Formula, Space group, System, Theory, Remark, Result
"isolated (100)-oriented GaN film with 6 cation layers, taken from the body-centred tetragonal P42/mnm structure", -, "indexed with a = 5.5 Å, b = 5.5 Å, c = 3.2 Å, (2×1) slab, each surface with 4 adsorbed H2O per 35 Å²", LDA on r²SCAN+rVV10 geometries, not checked against measurements; sensitive to the arrangement of H, magnitude of the vacuum potential step across the slab 0.00 eV
a single Si adatom on Mg(0001), -, -, RPBE, not checked against measurements, adsorption energy relative to the free atom (negative = bound) -3.066 eV
"on Mo(110), the step Mo(cyclo-C(CH2CH2)CHCHCHCH)(a) → Mo(a) + cyclo-C(CH2CH2)CHCHCHCH(a)", -, -, harmonic transition-state theory on r²SCAN+rVV10//rev-vdW-DF2, "the same calculation in rev-vdW-DF2 missed its lab check on barriers; the barrier may be far too high, as the path may not begin at the reactant's lowest pose", "log10 k_b (s⁻¹ per site, unit coverages) at 300 °C 7.3"
2×1-reconstructed Ge(100) slab with both atoms of every dimer singly H-terminated, -, "O atom (in HO3; bonded to 2 O) of reacted O3 (turned into HO3 (with H from the slab, on Ge)), at a coverage of 0.78/nm²", PBEsol ΔSCF on r²SCAN+rVV10 geometries, "other products may be lower; less sure, as electrons probably drifted into a level that the hole pulls down", "O 1s binding energy (referenced to the vacuum level of the adsorbate-free surface, calibrated to one measured line) 538.72 eV"
In2O3 in the amorphous phase, -, "O atom (bonded to 4 In; 2.44 Å from the defect) at interstitial H (charge -1; as a hydroxyl; nearest metals In at 2.6 Å, In at 2.7 Å, In at 2.7 Å, In at 2.9 Å and In at 2.9 Å)", HSE06 on r²SCAN geometries, "such values missed their lab check; a learned potential made the glass; metals trap two of the electrons, and in HSE06 such forms are almost never as stable as charge +1; includes a lasting rearrangement of the glass", ¹⁷O QCC (C_Q) 4.83 MHz
"hydroxylated m-ZrO2(001), bridging OH 7.5 nm⁻²", -, "etch step *Zr + *OH + HF(g) + H2O(g) → *Zr-F + H2O(g) + H2O(g) (HF turning OH into H2O, with H2O as the proton's relay), computational cell spanning 1.07 nm² in the surface plane", rev-vdW-DF2//r²SCAN+rVV10, not checked against measurements; a better way to the gas may need less; the barrier may be largely the molecule's release from another site, "effective activation energy E_a,eff (largest rise from any state to any subsequent state, desorption included) 1.55 eV"
alpha-quartz SiO2, #154, "Hf_Si–S_O complex, q = +3, S = 1/2, approximately C1 symmetry", PBEsol on HSE06 geometries, -, integrated spin density summed over all Hf sites 0.00 electrons; integrated spin density summed over all O sites 0.32 electrons; integrated spin density summed over all S sites 0.67 electrons; integrated spin density summed over all Si sites 0.01 electrons
Ti5Si3, #193, "Ar_i defect, lowest-energy site, Ar coordinated by 6 Ti, relative to Ar gas", DFT (r2SCAN), not checked against measurements, solution energy E_sol excluding zero-point energy 4.86 eV; ZPE-corrected solution energy 4.90 eV